Simulation summary

an O vacancy near the interface of SiO2 on 4H-SiC(1-100), 1.3 Å into the amorphous SiO2 from interface 1, at a site bonded to 2 Si; TASK (remark: one site in one model; one charge is only metastable; not converged with the cell's size; the same calculation in HSE06 missed its lab check); trap energy ET − EV for the +1/0 transition, with EV of 4H-SiC -1.68 eV